5.8 HCl nm⁻² on initially bare hexagonal La2O3(0001), lateral cell area of 1.20 nm²; r2SCAN+rVV10 (remark: a rebuilt layer, which a real surface needn't reach); change in vacuum level on surface modification, aligned to the potential in the slab interior: 1.19 eV
O-adsorbed InP(110) (θ = 24.5 O/nm², initially adsorbate-free surface), lateral cell area of 1.47 nm²; rev-vdW-DF2//r2SCAN+rVV10 (remark: a rebuilt layer, which a real surface needn't reach; r2SCAN+rVV10 missed its lab check on level shifts); change in vacuum level on surface modification, aligned to the potential in the slab interior: 1.70 eV
a-HfO2 surface prepared with 6.7 OH per nm² and then dosed to an uptake of 1.7 HCl per nm², lateral cell area of 1.20 nm²; rev-vdW-DF2//r2SCAN+rVV10 (remark: a rebuilt layer, which a real surface needn't reach; one patch of a glass that a learned potential made); change in vacuum level on surface modification, aligned to the potential in the slab interior: 0.76 eV
Si(100)-(2×1), with one H on each dimer atom, after adsorbing 5.1 HF per nm², 1.18 nm² cell; r2SCAN+rVV10 (remark: a rebuilt layer, which a real surface needn't reach; this method missed its lab check on level shifts); change in vacuum level on surface modification, aligned to the potential in the slab interior: 0.75 eV
H-adsorbed GaAs(110) (θ = 5.9 H/nm², initially adsorbate-free surface), lateral cell area of 1.35 nm²; rev-vdW-DF2//r2SCAN+rVV10 (remark: r2SCAN+rVV10 missed its lab check on level shifts); change in vacuum level on surface modification, aligned to the potential in the slab interior: -0.11 eV
anatase TiO2(001) with 7.0 HF per nm² adsorbed on the clean surface, lateral cell area of 1.28 nm²; RPBE//r2SCAN+rVV10 (remark: a rebuilt layer, which a real surface needn't reach; the starting surface has a lower form); change in vacuum level on surface modification, aligned to the potential in the slab interior: 0.35 eV
H-terminated diamond(100)-(2×1), one H per dimer atom, after adsorption of 3.0 HF per nm², lateral cell area of 1.01 nm²; RPBE//r2SCAN+rVV10 (remark: a rebuilt layer, which a real surface needn't reach; r2SCAN+rVV10 missed its lab check on level shifts); change in vacuum level on surface modification, aligned to the potential in the slab interior: 0.75 eV
a rearranged form of hydroxylated tetragonal SrTiO3(001), SrO-ended, with OH that bridge two Sr and lattice OH, after replacing 1.7 OH per nm² by Br, 1.21 nm² cell; rev-vdW-DF2//r2SCAN+rVV10; change in vacuum level on surface modification, aligned to the potential in the slab interior: 1.54 eV
initially bare β-Si3N4(10-10), after adsorbing 0.8 HBr per nm², 1.32 nm² cell; r2SCAN+rVV10 (remark: a rebuilt layer, which a real surface needn't reach); change in vacuum level on surface modification, aligned to the potential in the slab interior: -0.16 eV
Ge(110), with one H on each top Ge atom, after adsorbing 4.4 H per nm², 1.36 nm² cell; HSE06//r2SCAN+rVV10 (remark: a rebuilt layer, which a real surface needn't reach; r2SCAN+rVV10 missed its lab check on level shifts); change in vacuum level on surface modification, aligned to the potential in the slab interior: 0.03 eV
otherwise bare Y2O3(111) slab in the bixbyite structure carrying 9.3 adsorbed HBr per nm², lateral cell area of 1.94 nm²; HSE06//r2SCAN+rVV10 (remark: a rebuilt layer, which a real surface needn't reach); change in vacuum level on surface modification, aligned to the potential in the slab interior: 1.36 eV
m-WO3(001), clean before modification, with 5.5 O nm⁻² converted to 2 F each, lateral cell area of 1.08 nm²; HSE06//r2SCAN+rVV10 (remark: a rebuilt layer, which a real surface needn't reach); change in vacuum level on surface modification, aligned to the potential in the slab interior: 1.04 eV
initially bare Cu2O(111), after replacing 2.4 O per nm² by 2 Cl each, lateral cell area of 1.24 nm²; HSE06//r2SCAN+rVV10 (remark: a rebuilt layer, which a real surface needn't reach; its electronic state is in doubt); change in vacuum level on surface modification, aligned to the potential in the slab interior: 0.80 eV
initially bare GaN(10-10), after replacing 2 N by 3 O at 4.1 places per nm², lateral cell area of 0.99 nm²; r2SCAN+rVV10; change in vacuum level on surface modification, aligned to the potential in the slab interior: 1.23 eV
initially bare α-MoO3(010), after adsorbing 7.0 HCl per nm², 1.29 nm² cell; HSE06//r2SCAN+rVV10 (remark: a rebuilt layer, which a real surface needn't reach; the slab may be too thin); change in vacuum level on surface modification, aligned to the potential in the slab interior: -0.66 eV
InGaZnO4 (amorphous, initially bare) after HCl adsorption to a surface coverage of 3.4 per square nanometer, lateral cell area of 1.16 nm²; RPBE//r2SCAN+rVV10 (remark: a rebuilt layer, which a real surface needn't reach; one patch of a glass that a learned potential made); change in vacuum level on surface modification, aligned to the potential in the slab interior: -0.23 eV
initially bare α-Al2O3(1-102), after adsorbing 4.1 HF per nm², 1.22 nm² cell; rev-vdW-DF2//r2SCAN+rVV10; change in vacuum level on surface modification, aligned to the potential in the slab interior: 1.31 eV
initially bare 4H-SiC(11-20), after adsorbing 29.8 O per nm², 1.07 nm² cell; RPBE//r2SCAN+rVV10 (remark: a rebuilt layer, which a real surface needn't reach; r2SCAN+rVV10 missed its lab check on level shifts); change in vacuum level on surface modification, aligned to the potential in the slab interior: 1.33 eV
3.7 HF/nm² adsorbed on hydroxylated monoclinic ZrO2(001) with an initial bridging-OH coverage of 7.5 nm⁻², lateral cell area of 1.07 nm²; rev-vdW-DF2//r2SCAN+rVV10; change in vacuum level on surface modification, aligned to the potential in the slab interior: 0.27 eV
a rearranged form of fluorinated wurtzite ZnO(10-10), with F, after adsorbing 6.0 HF per nm², 1.34 nm² cell; rev-vdW-DF2//r2SCAN+rVV10 (remark: a rebuilt layer, which a real surface needn't reach); change in vacuum level on surface modification, aligned to the potential in the slab interior: -0.55 eV
Si0.5Ge0.5(100) with the buckled-dimer p(2×2) reconstruction, originally bare, with an adsorbed Cl density of 3.3 atoms nm⁻², lateral cell area of 1.23 nm²; r2SCAN+rVV10 (remark: one random arrangement of the alloy; this method missed its lab check on level shifts); change in vacuum level on surface modification, aligned to the potential in the slab interior: 0.60 eV
rearranged amorphous SiO2 surface with free OH at an adsorbed HF coverage of 0.7 nm⁻², lateral cell area of 1.45 nm²; RPBE//r2SCAN+rVV10 (remark: a rebuilt layer, which a real surface needn't reach; one patch of a glass that a learned potential made); change in vacuum level on surface modification, aligned to the potential in the slab interior: 0.08 eV
Cl-adsorbed In0.5Ga0.5As(110) (θ = 2.7 Cl/nm², initially adsorbate-free surface), lateral cell area of 1.46 nm²; r2SCAN+rVV10 (remark: a rebuilt layer, which a real surface needn't reach; the alloy is an ordered stand-in; this method missed its lab check on level shifts); change in vacuum level on surface modification, aligned to the potential in the slab interior: 0.95 eV